Computed values

Q: What does transition-state theory on r2SCAN+rVV10 give for the reaction MoOCl4 → MoOCl3* + Cl* at a full inhibitor layer of trimethoxy(propyl)silane (bound by Si(nPr)(OMe)3 → SiC5H13O2* + CH2O* + ½ H2; 2.0 per nm²) on clean (110) facet of W (1.48 nm² cell, gas at 10 Pa) (remark: not checked against measurements; a product has no bond to the surface, and might desorb; each molecule is taken to wait as the bound ion; the inhibitors move aside, over an unknown barrier; with estimated vibrations)?
A: The log10(k_rev/s⁻¹) at 400 °C is 8.8.

Q: What does DFT-r2SCAN give for an O atom (bonded to 1 In and 2 Ga; 3.57 Å from the defect) at interstitial H (charge -1; as a hydroxyl; nearest metals Ga at 2.5 Å, Zn at 2.6 Å, Ga at 2.6 Å, In at 2.8 Å and Ga at 3.0 Å) in amorphous InGaZnO4 generated with a cooling rate of 270 K/ps (remark: not checked against measurements; a learned potential made the glass; metals trap two of the electrons, and in HSE06 such forms are almost never as stable as charge +1; includes a lasting rearrangement of the glass; without the cell's charged background, about 0.2 eV higher per unit of positive charge; with the core hole its sign may differ)?
A: The initial-state contribution to the O 1s binding energy shift from the average over O atoms in the defect-free film is 0.54 eV and the initial-state chemical shift of the O 1s XPS binding energy from the same atom's defect-free value is 0.17 eV.

Task: estimate the ωB97X-D3(BJ) result for gaseous CoCl2(PMe3)⁺ (triplet, cation of: dichloro(trimethylphosphine)cobalt).
Answer: minimum Co–Cl distance between central atom and ligand 2.066 Å, longest centre–ligand distance r_max(Co–Cl) 2.077 Å, Co-P internuclear distance 2.248 Å, ∠Cl–Co–Cl 174 °, Cl-Co-P bond angle (min.) 91 ° and largest ∠Cl–Co–P 95 °

Q: What does DFT-r2SCAN give for S on O's site in monoclinic HfO2 [P21/c] (on the O site with 3 Hf neighbours at a mean 2.08 Å, net spin 0 μB at charge +8 and 1 μB at charge +7) (remark: it has rearranged away from the named sites; the same atoms are lower as another defect; one charge is never the lowest (negative U); an unsure charge correction; from an extrapolated curve; such values missed their lab check)?
A: The lattice relaxation energy in charge state +8, starting from the relaxed structure of charge state +7 is 3.26 eV.

Q: What does PBEsol on r2SCAN geometries give for an Al atom occupying a Ti lattice site (Al_Ti) in titanium disilicide [Fddd] (remark: not checked against measurements)?
A: The E_sol(Al), μ_Al = E_bulk(Al), μ_Ti = E_bulk(Ti) is 3.05 eV.

Task: estimate the DD-PBE0 result for one added water molecule (whole or as two hydroxyls) in amorphous In-Zn oxide (In:Zn = 1:2) (at a site beside a void where it rests at charge 0 as two hydroxyls, with O bonded to Zn at 1.95 Å, In at 2.19 Å, Zn at 2.29 Å, and O bonded to Zn at 1.96 Å, Zn at 1.98 Å, Zn at 2.46 Å) (remark: a learned potential made the glass; not checked against measurements, and a related check on crystals missed; one site in one model).
Answer: reaction energy for dissociation of the molecule into two hydroxyls -1.12 eV

Q: What does rev-vdW-DF2//r2SCAN+rVV10 give for the reaction HfCp(OMe)3 → C8H13HfO3* + H* (by C-H scission; HfCp(OMe)3 = (cyclopentadienyl)trimethoxohafnium) at a full inhibitor layer of bis(dimethylamino)dimethylsilane (bound by SiMe2(NMe2)2 → SiC6H17N2* + ½ H2; 1.9 per nm²), less one molecule per cell, on clean (0001) facet of Ru (1.57 nm² cell) (remark: not checked against measurements)?
A: The apparent barrier (transition state vs. separated reactants) is -0.55 eV, the ΔE‡ (from the adsorbed state) is 0.79 eV, the TS energy on the inhibited surface relative to that on the uninhibited surface, each at its best site is 1.28 eV and the ΔE_r for forming the adsorbed products from the non-interacting reactants is -1.17 eV.

Q: What does PBEsol + Boltzmann transport give for Al-terminated D023 Al3Zr(101) with a flat, clean surface (cut with its top layer 0.49 Å above the next (Al) layer, termination variant 2, primitive surface cell) (remark: the same calculation in r2SCAN missed its lab check on pure metals)?
A: The degree of diffuse electron scattering, 1 - p (0 when purely specular) is 0.556, the resistivity increase due to surface scattering times film thickness, per surface, for thick films, averaged over the direction of current flow is 27.32 μΩ cm nm, the resistivity size-effect coefficient per surface, Δρ × t, thick-film limit, transport along [010] is 7.33 μΩ cm nm, the resistivity size-effect coefficient per surface, Δρ × t, thick-film limit, transport along [10-1] is 47.33 μΩ cm nm, the drift-momentum loss fraction 1 − p on electron scattering, as calculated before relaxation (specular = 0) is 0.521 and the thickness-normalized surface resistivity contribution, Δρ·t per surface, thick film, hypothetical perfectly diffuse surface is 49.10 μΩ cm nm.

Q: What does DFT-r2SCAN give for wurtzite AlN with Mg and Zr substituting for 12.5% and 12.5% of all cations, respectively, and confined to every second (0001) plane (stress-free, Al36Mg6Zr6N48 cell) (remark: the same calculation in r2SCAN+rVV10 missed its lab check)?
A: The squared thickness-mode coupling factor k_t² is 9.6 %.

Q: What does rev-vdW-DF2 give for splitting of CH2OH* into CH2* + OH* on the mixed aluminum/iridium-terminated IrAl(110) surface?
A: The breaking C-O bond distance at the TS is 2.05 Å, the modulus of the imaginary harmonic frequency of the transition structure on a rigid slab is 289 cm⁻¹, the net charge on the adsorbate at the saddle point (Bader partitioning) is -0.67 e and the change in forward activation energy on including zero-point energy is -0.09 eV.

Task: estimate the RPBE//rev-vdW-DF2 result for breakdown of HCOOH* into HCO* and OH* on an Mo(110) surface carrying a preadsorbed Br layer of 5.3 atoms per nm² (1.12 nm² cell) (remark: the layer rearranges into a higher form than its reference, and a lower one may exist; any barrier to entering the layer is left out).
Answer: E_TS relative to the gas-phase reactant 0.47 eV

Task: estimate the RPBE-D3//r2SCAN+rVV10 result for AlMe2Cl adsorbed on bare α-Al2O3(0001) (coverage 0.73 per nm², intact) (remark: not checked against measurements; counts from the monomer, though the vapour can be largely dimers).
Answer: adsorption energy (negative if bound) -3.88 eV

Task: estimate the r2SCAN+rVV10//rev-vdW-DF2 result for the sublimation 1/2 Al2(dmap)2(Me)4(s) → AlC7H18NO(g) (molecular crystal, space group P21/c, 4 formula units per primitive cell, hypothetical packing copied from the In analogue, an ordered model of a disordered crystal) (remark: the same calculation in rev-vdW-DF2 missed its lab check on differences between like compounds).
Answer: static sublimation energy without vibrational contributions 129.7 kJ/mol and enthalpy of sublimation at 298 K, estimated as the static sublimation energy minus 2RT 124.8 kJ/mol

Task: estimate the r2SCAN + transition-state theory result for V_O in a-Ga-Zn-O (Ga:Zn = 1:2) (156-atom sample no. 3) (remark: a learned potential made the glass; not checked against measurements; corrected for the glass's own relaxation).
Answer: common logarithm of the defect's diffusion coefficient in cm² s⁻¹, charge state +2, 100 °C -17.8, common logarithm of the defect's diffusion coefficient in cm² s⁻¹, charge state +2, 200 °C -14.3, common logarithm of the defect's diffusion coefficient in cm² s⁻¹, charge state +2, 300 °C -12.1 and common logarithm of the defect's diffusion coefficient in cm² s⁻¹, charge state +2, 400 °C -10.5

Task: estimate the r2SCAN+rVV10 result for tetrakis(ethylmethylamido)hafnium adsorbed on a full inhibitor layer of bis(dimethylamino)dimethylsilane (bound by SiMe2(NMe2)2 + H* → SiC4H12N* + C2H7N; 2.1 per nm²) on a-SiO2 with a surface OH coverage of 4.1 per nm² (1.45 nm² cell) (remark: not checked against measurements; one patch of a glass that a learned potential made; the slab has a lower form).
Answer: energy of molecular adsorption, with negative values meaning bound -0.79 eV

Task: estimate the LAK on r2SCAN geometries result for an O atom (bonded to 4 In; 3.59 Å from the defect) at an O vacancy (charge +2; the missing O was bonded to 3 In; nearest metals In at 2.6 Å, In at 2.6 Å, In at 2.7 Å, In at 3.1 Å and In at 3.5 Å) in amorphous In-Ga-Zn oxide (In:Ga:Zn = 3:1:1) (remark: such values missed their lab check; a learned potential made the glass).
Answer: ¹⁷O QCC (C_Q) -2.10 MHz

Task: estimate the r2SCAN+rVV10 result for the reaction GeH3CH3(g) → GeH2CH3* + H* (dissociative adsorption) at the two atoms of one dimer (bare Si and bare Si) on clean Si(001)-2×1 (2.36 nm² cell).
Answer: Ge–Si distance for the bond formed in the reaction, in the product 2.38 Å and H–Si distance for the bond formed in the reaction, in the product 1.49 Å

Task: estimate the ωB97M-V//PBE0-D3(BJ) result for the gas-phase reaction SnMe3(vinyl) → SnHMe3 + C2H2 (remark: not checked against measurements).
Answer: Δ‡H at 298 K (one step) 330.9 kJ/mol, one-step free-energy barrier, ΔG‡, at T = 298 K and p = 1 bar 331 kJ/mol, one-step free-energy barrier, ΔG‡, at T = 500 K and p = 1 bar 330 kJ/mol and one-step free-energy barrier, ΔG‡, at T = 700 K and p = 1 bar 329 kJ/mol

Task: estimate the LC-ωPBE-D3(BJ)/SMD//B3LYP-D4 with no outer waters result for the aqueous conversion of [Mn(C2H3O2)(H2O)4]⁺ (distorted octahedral, sextet, ligand bound by 2 carboxyl O) to [Mn(C2H3O2)(H2O)3]⁺ (trigonal bipyramidal, sextet, ligand bound by 2 carboxyl O) (balanced by liquid water; ligand, in any protonation state: acetate) (remark: not checked against measurements).
Answer: standard Gibbs free energy change at 25 °C 11.4 kJ/mol

Task: estimate the r2SCAN+rVV10 result for the reaction N-H* + N-SiHCl2* → (N)2SiHCl* + HCl (later ligand exchange; following N-H* + SiHCl3 → N-SiHCl2* + HCl; the grafted Si is bonded to one NH of the surface) on β-phase Si3N4(0001) with surface group densities of 6.0 nm⁻² (NH2) and 6.0 nm⁻² (NH) (1.50 nm² cell) (remark: the saddle covers only a later part of the step).
Answer: Bader charge of the reacting H atom at the transition state 0.49 e, Bader charge of the reacting Si atom at the transition state 3.05 e and Bader charge of the reacting Cl atom at the transition state -0.77 e

Task: estimate the detailed balance with unit sticking on rev-vdW-DF2 result for CH3CH(CH3)OH* on Ir(111) (remark: this method missed its lab check on binding energies).
Answer: desorption rate constant at 200 °C, log10(k/s⁻¹) 8.1, desorption rate constant at 300 °C, log10(k/s⁻¹) 9.6 and desorption rate constant at 400 °C, log10(k/s⁻¹) 10.5

Task: estimate the RPBE//r2SCAN+rVV10 result for the removal of one surface atom as GeO(g) on H/Si0.5Ge0.5(100)-(2×1) (one H per dimer atom) + 3.3 O(ads) per nm² (1.23 nm² cell) (remark: not checked against measurements; a rebuilt layer, which a real surface needn't reach; an upper bound; one random arrangement of the alloy).
Answer: ΔE_removal at the most favorable site found, with any ligands drawn from the surface 3.49 eV

Task: estimate the r2SCAN+rVV10 result for the reaction Hf(NMe2)4 → Hf(NMe2)3* + NMe2* (Hf(NMe2)4 = tetrakis(dimethylamido)hafnium) at a full inhibitor layer of CF3COOH (bound by CF3COOH → C2O2F3* + ½ H2; 6.1 per nm²) on clean (111) facet of Cu (1.48 nm² cell) (remark: not checked against measurements; a lower path may exist; from a constrained structure, not a true saddle; the inhibitors move aside, over an unknown barrier).
Answer: apparent barrier (transition state vs. separated reactants) 3.71 eV

Task: estimate the rev-vdW-DF2 result for an adlayer of tmeda on Ni-terminated δ-Ni2Si(100) (axes b < a < c) (1.05 nm² cell, tmeda: tetramethylethylenediamine).
Answer: work function at a coverage of 1.0 per nm² 3.28 eV, mean Bader charge per adsorbate at 1.0 per nm² 0.14 e, work function at a coverage of 1.9 per nm² 2.77 eV, mean Bader charge per adsorbate at 1.9 per nm² 0.04 e, work function at a coverage of 2.9 per nm² 2.55 eV and mean Bader charge per adsorbate at 2.9 per nm² 0.02 e

Q: What does r2SCAN+rVV10 give for a free-standing (100) film of 3 cation layers cut from body-centred tetragonal (P42/mnm) AlN (indexed on a 5.3 × 5.3 × 3.1 Å cell, bare) (remark: not checked against measurements; the k-mesh can miss a band edge)?
A: The mean IE of the two faces is 5.77 eV, the E_vac − E_CBM averaged over both faces is 2.13 eV and the calculated bandgap (counting any surface states) is 3.63 eV.

Q: What does LAK + Landauer transport give for the Σ43 (335)[1-10] symmetric tilt grain boundary in fcc Al (remark: the same calculation in r2SCAN missed its lab check)?
A: The AR is 0.360 fΩ m², the ⟨R⟩, average electron reflection probability is 33.1 % and the specific Landauer conductance (per unit area) is 0.9208 ×10¹⁵ S/m².

Q: What does DFT-r2SCAN give for an O atom (bonded to 3 Ga; 2.68 Å from the defect) at an O vacancy holding two H (charge 0; as two H on metals; the missing O was bonded to 3 Ga; nearest metals Ga at 1.7 Å, Ga at 1.9 Å, Ga at 2.1 Å, Ga at 2.9 Å and Ga at 3.2 Å) in amorphous Ga2O3 (remark: such values missed their lab check; a learned potential made the glass)?
A: The ¹⁷O QCC (C_Q) is 5.70 MHz and the electric-field-gradient (EFG) asymmetry η is 0.61.

Q: What does LAK + Boltzmann transport with a constant mean free path give for LaRuSi2 [P2_1/m] (r2SCAN structure, axes b < a < c) (remark: the same calculation in r2SCAN missed its lab check; a component's sign depends on the scattering that is assumed)?
A: The orientation-averaged normal Hall coefficient at 295 K (low field, negative for n-type conduction) is 1.58 ×10⁻¹⁰ m³/C.

Task: estimate the HSE06 on r2SCAN geometries result for a Zn atom (neighbours O at 1.91, 1.96 and 2.00 Å; H at 1.70 Å; nearest metal Zn at 2.84 Å; 1.7 Å from the defect) at an O vacancy holding two H (charge +2; as one H on metal and a hydroxyl; the missing O was bonded to 1 In and 3 Zn; nearest metals Zn at 1.9 Å, Zn at 2.2 Å, In at 2.3 Å, Zn at 2.8 Å and Zn at 3.1 Å) in amorphous indium-zinc oxide (1:5 In:Zn) (remark: such values missed their lab check; a learned potential made the glass; the sign means little, as η is near 1).
Answer: ⁶⁷Zn quadrupolar coupling constant C_Q 12.4 MHz and electric-field-gradient (EFG) asymmetry η 0.91

Task: estimate the HSE06 on r2SCAN geometries result for an In atom (bonded to 6 O; 3.46 Å from the defect) at interstitial H (charge -1; as H on metal; nearest metals Zn at 1.7 Å, In at 1.9 Å, Zn at 2.7 Å, Ga at 2.9 Å and Zn at 3.4 Å) in amorphous phase of In-Ga-Zn-O with 1:1:2 cation stoichiometry (remark: such values missed their lab check, which had only other elements; a learned potential made the glass; usually not the lowest form at this charge; includes a lasting rearrangement of the glass).
Answer: ¹¹⁵In nuclear quadrupole coupling constant (C_Q) 253 MHz

Q: What does DFT-PBEsol give for monoclinic (P21/c) ZrO2 with Ga on 6.25% and Sc on 6.25% of cation sites and compensating vacancies on 3.12% of O sites (stress-free, one quasi-random Zr28Ga2Sc2O62 cell)?
A: The average low-frequency dielectric constant at constant strain is 20.5, the smallest principal component of the clamped static dielectric tensor is 17.6, the ε_2^S (static, ε_1^S ≤ ε_2^S ≤ ε_3^S, principal values) is 21.3 and the ε_max^S (static, largest principal value) is 22.6.

Task: estimate the rev-vdW-DF2 result for substitutional V at the Mo site in freestanding monolayer 2H-MoS2 under 4% biaxial tensile strain (remark: a lower bound, as the guest's own compounds aren't counted; not checked against measurements).
Answer: defect formation energy in the neutral charge state, Mo-rich limit, bulk bcc V as the V reservoir 0.05 eV and defect formation energy in the neutral charge state, S-rich limit, bulk bcc V as the V reservoir -2.49 eV